Within DFT-r2SCAN, the (001) surface of CaP4O11 in P21/c (ending in half a plane of O over half a plane of O and 2 O, from the bulk band edges) is found to have an electron affinity of 2.63 eV.
Within DFT-HSE06, the (10-10) surface of Ba3ZnRu2O9 in P63/mmc (ending in half a plane of Ba2Zn2 over O, from the bulk band edges) is found to have an electron affinity of 2.51 eV.
Within DFT-HSE06, a (10-10)-oriented ordered LiTa0.125Nb0.875O3 surface in R3 (outermost layer 4 O, subsurface Li4Nb4O4, from the bulk band edges) is found to have an electron affinity of 4.04 eV.
a (0001)-oriented RhBO3 surface in R-3c (outermost layer a half layer of Rh, subsurface BO3, from the bulk band edges) was studied in DFT-r2SCAN, where its electron affinity equals 4.24 eV.
a (100)-oriented CdAl4O7 surface in C2/c (outermost layer a half layer of CdO, subsurface AlO2, from the bulk band edges) was studied in DFT-r2SCAN, where its electron affinity equals 3.08 eV.
a (210)-oriented MgW2O6 surface in Pmn2_1 (outermost layer O, subsurface O and W2O, from the bulk band edges) was studied in DFT-HSE06, where its electron affinity equals 4.82 eV.
a (100)-oriented Hg2ZnS3 surface in Cmc2_1 (outermost layer HgS, subsurface ZnS, from the bulk band edges) was studied in DFT-HSE06, where its electron affinity equals 5.01 eV.
Within DFT-r2SCAN, a (101)-oriented chalcopyrite CGSe surface (outermost layer Se, subsurface Ga, Se and Ga, from the bulk band edges) is found to have an electron affinity of 4.55 eV. Experimentally, CuGaSe2 (I-42d) has an electron affinity of 4 eV.
Within DFT-HSE06, a (310)-oriented Na3SbO3 surface in I-43m (outermost layer Na (out of NaO), subsurface O (out of NaO), Sb, Na (out of NaSb), a half layer of Na2O2, O, Na (out of NaO), Na (out of NaO), O (out of NaO), O (out of NaO) and O, from the bulk band edges) is found to have an electron affinity of 0.62 eV.
a (011)-oriented AgAlTeSe surface in I2_12_12_1 (outermost layer Ag, subsurface Te, from the bulk band edges) was studied in DFT-HSE06, where its electron affinity equals 3.79 eV.
a (010)-oriented K2H7P3O9 surface in P-1 (outermost layer H, subsurface KH, from the bulk band edges) was studied in DFT-HSE06, where its electron affinity equals -0.94 eV.
Within DFT-HSE06, a (100)-oriented ordered Cd0.2Zn0.8Se0.8S0.2 surface in Imm2 (outermost layer CdZn4Se4S, subsurface CdZn4Se4S, from the bulk band edges) is found to have an electron affinity of 4.05 eV.
a (010)-oriented BaBOF3 surface in P2_1/c (outermost layer F, subsurface B, from the bulk band edges) was studied in DFT-HSE06, where its electron affinity equals 1.95 eV.
a (101)-oriented Sr2Bi2O5 surface in P2_1/m (outermost layer Bi, subsurface O (out of SrO), 2 O, Bi, Sr (out of SrO), Sr and 2 O, from the bulk band edges) was studied in DFT-HSE06, where its electron affinity equals 2.88 eV.
a (001)-oriented BaNi2S4 surface in P2_1/m (outermost layer BaS, subsurface BaS, from the bulk band edges) was studied in DFT-HSE06, where its electron affinity equals 3.13 eV.
Within DFT-HSE06, a (102)-oriented lanthanum copper oxytelluride surface in P4/nmm (outermost layer CuO, subsurface Te, from the bulk band edges) is found to have an electron affinity of 2.10 eV.
Within DFT-HSE06, a (011)-oriented BaYAgSe3 surface in Cmcm (outermost layer Ag, subsurface Se, from the bulk band edges) is found to have an electron affinity of 3.59 eV.
The (10-11) surface of Al2S3 in R-3c (ending in S over Al, S and Al, from the bulk band edges) was studied in DFT-r2SCAN, where its electron affinity equals 4.36 eV.
a (100)-oriented magnesium gallium sulfide surface in C2/c (outermost layer S, subsurface a half layer of S, S, Ga, 2 Ga, a half layer of S and 2 S, from the bulk band edges) was studied in DFT-HSE06, where its electron affinity equals 3.65 eV.
Within DFT-HSE06, a (10-14)-oriented ilmenite cadmium metastannate surface in R-3 (outermost layer O, subsurface 2 O, from the bulk band edges) is found to have an electron affinity of 5.40 eV.
Within DFT-HSE06, a (100)-oriented diarsenic pentasulfide surface in Fdd2 (outermost layer AsS, subsurface S, from the bulk band edges) is found to have an electron affinity of 4.05 eV.
Within DFT-r2SCAN, a (110)-oriented Y3Al5O12 garnet surface (outermost layer a half layer of Al, subsurface O, from the bulk band edges) is found to have an electron affinity of 2.02 eV.
Within r2SCAN+rVV10, a (12-1)-oriented lanthanum diarsenide surface in P2_1/c (outermost layer La, subsurface LaAs3, from the bulk band edges) is found to have an electron affinity of 3.41 eV.
a (110)-oriented ordered Hg0.75Cd0.25S surface in I-42m (outermost layer Hg2S2, subsurface HgCdS2, from the bulk band edges) was studied in DFT-HSE06, where its electron affinity equals 5.51 eV.
Within r2SCAN+rVV10, a (110)-oriented MnSn4Te5 surface in I4 (outermost layer Te, subsurface Sn, from the bulk band edges) is found to have an electron affinity of 3.97 eV.
a (101)-oriented Al2GeTe surface in I-42d (outermost layer a half layer of Al, subsurface Te, from the bulk band edges) was studied in r2SCAN+rVV10, where its electron affinity equals 3.63 eV.
a (101)-oriented YCuOTe surface in P4/nmm (outermost layer Te, subsurface CuO, from the bulk band edges) was studied in DFT-r2SCAN, where its electron affinity equals 3.17 eV.
a (001)-oriented ScAsSe surface in Pnma (outermost layer Sc, subsurface Se, from the bulk band edges) was studied in DFT-HSE06, where its electron affinity equals 4.81 eV.
Within DFT-HSE06, a (011)-oriented ZnB3O4(OH)3 surface in P2_1/c (outermost layer H (out of ZnH), subsurface a half layer of H, O, Zn (out of ZnH) and BO2H, from the bulk band edges) is found to have an electron affinity of 1.00 eV.
a (0001)-oriented Sr2MgH6 surface in P-3m1 (outermost layer Sr, subsurface 3 H, from the bulk band edges) was studied in DFT-r2SCAN, where its electron affinity equals 0.51 eV.
The (10-14) surface of InCrF6 in R-3 (ending in F over F and InCrF2, from the bulk band edges) was studied in DFT-HSE06, where its electron affinity equals 5.07 eV.
a (110)-oriented Ag4P2S7 surface in C2/c (outermost layer S, subsurface Ag and 2 S, from the bulk band edges) was studied in DFT-r2SCAN, where its electron affinity equals 3.82 eV.